Calculated properties

Formula & System & Theory & Remark & Binding energy of F (positive for bound) referenced to the F interstitial 4.9 Å deep in GaN, E$_{F}$ at the conduction-band minimum of GaN [eV] \\
\hline
interfacial N dangling bond backed by three Ga, with F added, in SiO$_{2}$ on the polar faces of GaN & 1.1 Å from the SiO$_{2}$/N-face GaN(000-1) interface (interface 2), on the GaN side & HSE & one site in one model; the site was built around H, so may be tight; a lower structure may be missing; the passivant doesn't stay bonded at the defect; the defect moves or rebonds away from this site; not checked against measurements & 0.38 \\